Calculated properties

Crystal	Symmetry	Case	Theory	Remark	Defect formation energy [eV]
Ba2PdCuAl6	R-3m	neutral Al vacancy, 40-atom cell, from the pure elements	DFT (PBEsol)	-	1.1
rhombohedral SrNbO₃	R-3c	neutral Nb-site vacancy, 40-atom supercell, elemental reference states	DFT (PBEsol)	-	2.1
cubic HfRuRhIn	F-43m	neutral Hf-site vacancy, 32-atom supercell, elemental reference states	TM	doubtful: it includes the strain energy of another functional's geometry	5.4
tetragonal Hf₂RuZn	P4/mmm	neutral Hf-site vacancy, 32-atom supercell, elemental reference states	r2SCAN+SOC	-	2.7
rhombohedral YCo₂Zn	R3m	neutral Zn-site vacancy, 32-atom supercell, elemental reference states	r2SCAN meta-GGA	-	1.5
NbOCl2Br	C2	neutral O vacancy, 30-atom cell, from the pure elements	GAM	doubtful: it includes the strain energy of another functional's geometry	4.0
cubic Sr₃Nb₄O₁₂	Im-3	neutral Nb-site vacancy, 38-atom supercell, elemental reference states	DFT (PBEsol)	-	7.4
rhombohedral Ti₃WRu₄	R-3m	neutral Ru-on-Ti antisite (site 2 of 2), 32-atom supercell, elemental reference states	r2SCAN meta-GGA	-	1.8